First-principles data

Compound  Space group  Theory  Remark  ΔEf [eV atom⁻¹]
Mn3Co2  C2/c  optPBE-vdW  doubtful: it includes the strain energy of another functional's geometry  0.01
Ca2Au3InGa4  P-4m2  TM  doubtful: it includes the strain energy of another functional's geometry  -0.47
Y3PbGeSi2  P-1  PET-OMAD-S (machine-learned potential)  -  -0.70
Lu8O8H5F3  R3m  SevenNet-l3i5 (machine-learned potential)  -  -2.90
Sc8Si4Te3Se  R-3m  DFT (r2SCAN)  -  -1.14
La4Pd3PtSi4  C2  BEEF-vdW  doubtful: it includes the strain energy of another functional's geometry  -0.96
KNaPdS2  Cmc21  hybrid DFT (HSE06)  -  -1.01
HfTi2N2  Immm  r2SCAN+D3(BJ)-ATM+SOC  doubtful: it includes the strain energy of another functional's geometry  -1.72
LiTi3Co8Si4  Pm-3m  DFT (r2SCAN)  doubtful: it includes the strain energy of another functional's geometry  -0.61
NaGaCl4  P212121  AM05  doubtful: it includes the strain energy of another functional's geometry  -1.41
Pd8AgTe2  C2/m  r2SCAN-L  doubtful: it includes the strain energy of another functional's geometry  -0.16
TaV3Ga2C2  P3m1  DFT (LDA)  doubtful: it includes the strain energy of another functional's geometry  -0.57
Pd5Ag  Cmmm  hybrid DFT (HSE06)  doubtful: it includes the strain energy of another functional's geometry  -0.04
MgHfBi  P4/nmm  vdW-DF3-opt1  doubtful: it includes the strain energy of another functional's geometry  -0.28
Co2AgCu  R3m  PET-OMat-S (machine-learned potential)  -  0.21
Sr3SiS  Imma  DFT (PBEsol)  -  -0.98
LaInPo2  Amm2  DFT (r2SCAN)  -  -1.10
CeRu4Sn6  I-42m  SevenNet-l3i5 (machine-learned potential)  -  -0.35
MgPtPdGe  F-43m  PET-OMAD-S (machine-learned potential)  -  -0.58
Sc2TaNbO8  Cm  DFT (LDA)  doubtful: it includes the strain energy of another functional's geometry  -3.49
BeCd3Te4  P-43m  DFT (PBEsol)  -  -0.34
LaYFe2CGe2  Cm  hybrid DFT (HSE06)  doubtful: it includes the strain energy of another functional's geometry  -0.21
BaAl4O7  P63/m  hybrid DFT (HSE06)  -  -3.16
AuAg8  I4/mmm  PET-OMat-S (machine-learned potential)  -  -0.03